Calculated properties

Q: What does r²SCAN+rVV10 give for monoclinic NH<sub>4</sub>ZrF<sub>5</sub>·H<sub>2</sub>O in P2<sub>1</sub>/c?
A: The shear modulus G is 14.4 GPa, the modulus of elasticity is 37.6 GPa, the ν is 0.31, the crystallographic density D<sub>x</sub> is 2.86 g/cm3, the bulk modulus is 24.1 GPa and the universal anisotropy is 3.7.

Q: What does r²SCAN give for cubic Sn<sub>2</sub>ClF<sub>3</sub> in P2<sub>1</sub>3?
A: The ΔE<sub>f</sub> is -2.1 eV/atom.